Y4SnSbSe2 (P2/m); r²SCAN; avg. distance from Se to its 6 NNs: 2.991 Å